{"formula": "NbMoS4", "sg": "Cmm2", "xc": "r²SCAN+rVV10", "hull distance [meV atom⁻¹]": 19, "cohesion energy [eV/atom]": 5.27, "crystal density [g cm⁻³]": 4.62}
{"formula": "Ba2Zr7O16", "sg": "R-3", "case": "(11-23) surface, ending in 2 O over 3 O, from the bulk band edges", "xc": "DFT (r2SCAN)", "CBM depth below vacuum [eV]": 2.1}